Simulation summary

Calculations on ordered In0.75Al0.25 (R-3m, no. 166) with r2SCAN yield an In 5s electron count per atom (filled states) of 1.3, an occupied In 5s band center relative to the Fermi level of -4.56 eV, an In 5p electron count per atom (filled states) of 1.7, an occupied In 5p band center relative to the Fermi level of -3.85 eV, an Al 3p electron count per atom (filled states) of 1.8 and an occupied Al 3p band center relative to the Fermi level of -3.83 eV.
With r2SCAN+U, we obtain for ilinskite (NaCu5O8Se2Cl3) a Cu 3d electron count per atom (filled states) of 9.2, a VBM-referenced center of mass of the occupied Cu 3d partial DOS of -3.45 eV, a Se 4p electron count per atom (filled states) of 2.1, a VBM-referenced center of mass of the occupied Se 4p partial DOS of -5.31 eV, a Cl 3p electron count per atom (filled states) of 5.7 and a VBM-referenced center of mass of the occupied Cl 3p partial DOS of -1.55 eV.
With r2SCAN, we obtain for antiperovskite PdNi3N a Ni 3d electron count per atom (filled states) of 8.7, an occupied Ni 3d band center relative to the Fermi level of -1.90 eV, a Pd 4d electron count per atom (filled states) of 9.4, an occupied Pd 4d band center relative to the Fermi level of -2.68 eV, a N 2p electron count per atom (filled states) of 4.3 and an occupied N 2p band center relative to the Fermi level of -6.53 eV.
With r2SCAN+rVV10, we obtain for C16H12ClNO3 (P-1) a C 2p electron count per atom (filled states) of 2.7, a VBM-referenced center of mass of the occupied C 2p partial DOS of -5.06 eV, a H 1s electron count per atom (filled states) of 0.6, a VBM-referenced center of mass of the occupied H 1s partial DOS of -6.05 eV, an O 2p electron count per atom (filled states) of 4.6 and a VBM-referenced center of mass of the occupied O 2p partial DOS of -3.93 eV.
With r2SCAN, we obtain for La3Pd20Si6 (Fm-3m) a La 5d electron count per atom (filled states) of 2.0, an occupied La 5d band center relative to the Fermi level of -3.14 eV, a La 4f electron count per atom (filled states) of 0.2, an occupied La 4f band center relative to the Fermi level of -2.75 eV, a Pd 4d electron count per atom (filled states) of 9.3 and an occupied Pd 4d band center relative to the Fermi level of -3.26 eV.
With r2SCAN, we obtain for Ca2Pt2O7 (Fd-3m) a Pt 5d electron count per atom (filled states) of 7.4, an occupied Pt 5d band center relative to the Fermi level of -4.32 eV, an O 2p electron count per atom (filled states) of 5.0 and an occupied O 2p band center relative to the Fermi level of -2.85 eV.
With r2SCAN, we obtain for ordered Sr0.5Ca0.5In0.5Ga0.5 (F-43m, no. 216) a Ga 4p electron count per atom (filled states) of 2.6 and an occupied Ga 4p band center relative to the Fermi level of -1.33 eV.
Calculations on CuPdSrSbAs (P4/nmm, no. 129) with r2SCAN yield a Sb 5p electron count per atom (filled states) of 4.3, an occupied Sb 5p band center relative to the Fermi level of -2.99 eV, an As 4s electron count per atom (filled states) of 1.7, an occupied As 4s band center relative to the Fermi level of -11.11 eV, an As 4p electron count per atom (filled states) of 3.7 and an occupied As 4p band center relative to the Fermi level of -3.57 eV.
With r2SCAN+rVV10, we obtain for TcOCl2 (Immm) a Tc 4d electron count per atom (filled states) of 5.1, an occupied Tc 4d band center relative to the Fermi level of -3.55 eV, an O 2p electron count per atom (filled states) of 4.7, an occupied O 2p band center relative to the Fermi level of -5.26 eV, a Cl 3p electron count per atom (filled states) of 5.3 and an occupied Cl 3p band center relative to the Fermi level of -4.17 eV.
Calculations on Ga3PtNb12 (Pmmm, no. 47) with r2SCAN yield a Ga 4p electron count per atom (filled states) of 2.3 and an occupied Ga 4p band center relative to the Fermi level of -2.75 eV.
Calculations on Y2IrO6 (P21/c) with r2SCAN yield an Y 4d electron count per atom (filled states) of 1.1, a VBM-referenced center of mass of the occupied Y 4d partial DOS of -3.39 eV, an Ir 5d electron count per atom (filled states) of 6.0, a VBM-referenced center of mass of the occupied Ir 5d partial DOS of -5.19 eV, an O 2p electron count per atom (filled states) of 4.8 and a VBM-referenced center of mass of the occupied O 2p partial DOS of -2.82 eV.
With r2SCAN+rVV10, we obtain for VOF3 (Cm, no. 8) a V 3d electron count per atom (filled states) of 2.7, a VBM-referenced center of mass of the occupied V 3d partial DOS of -3.16 eV, an O 2p electron count per atom (filled states) of 4.5, a VBM-referenced center of mass of the occupied O 2p partial DOS of -1.70 eV, a F 2p electron count per atom (filled states) of 5.4 and a VBM-referenced center of mass of the occupied F 2p partial DOS of -2.28 eV.
With r2SCAN, we obtain for Ba2Al3Si2 (C2/m) a Ba 5p electron count per atom (filled states) of 6.0, an occupied Ba 5p band center relative to the Fermi level of -13.63 eV, an Al 3p electron count per atom (filled states) of 2.4, an occupied Al 3p band center relative to the Fermi level of -3.16 eV, a Si 3p electron count per atom (filled states) of 3.3 and an occupied Si 3p band center relative to the Fermi level of -2.30 eV.
With r2SCAN+U, we obtain for CrV3P6O24 (R3, no. 146) a Cr 3d electron count per atom (filled states) of 4.0, a VBM-referenced center of mass of the occupied Cr 3d partial DOS of -2.06 eV, a V 3d electron count per atom (filled states) of 2.8, a VBM-referenced center of mass of the occupied V 3d partial DOS of -5.03 eV, a P 3p electron count per atom (filled states) of 1.0 and a VBM-referenced center of mass of the occupied P 3p partial DOS of -5.89 eV.
Calculations on CrMn2Co (Fm-3m) with r2SCAN yield a Cr 3d electron count per atom (filled states) of 5.0, an occupied Cr 3d band center relative to the Fermi level of -2.93 eV, a Mn 3d electron count per atom (filled states) of 5.7, an occupied Mn 3d band center relative to the Fermi level of -2.84 eV, a Co 3d electron count per atom (filled states) of 7.9 and an occupied Co 3d band center relative to the Fermi level of -2.16 eV.
Calculations on Ba5As3H (P6_3/mcm, no. 193) with r2SCAN+rVV10 yield a H 1s electron count per atom (filled states) of 1.6 and a VBM-referenced center of mass of the occupied H 1s partial DOS of -3.37 eV.